Calculated properties

At the transition-state theory on ωB97M-V//r²SCAN+rVV10 level, the reaction O-[C5H13O2Si]* + Hf(NMe2)4 → O-Hf(NMe2)3* + [C5H13O2Si]NMe2 (Hf(NMe2)4 = tetrakis(dimethylamido)hafnium) at a full inhibitor layer of trimethoxy(propyl)silane (bound by Si(nPr)(OMe)3 + H* → SiC5H13O2* + CH4O; 2.8 per nm²) on amorphous SiO2 surface with an OH density of 4.1 nm⁻² (1.45 nm² periodic slab, gas held at 10 Pa) (remark: not checked against measurements; one patch of a glass that a learned potential made; the slab has a lower form; with estimated vibrations) shows a log10(r_net / s⁻¹) per site at 150 °C, competing reactions neglected of -25.1, a log10(r_net / s⁻¹) per site at 250 °C, competing reactions neglected of -21.4 and a log10(r_net / s⁻¹) per site at 350 °C, competing reactions neglected of -18.8.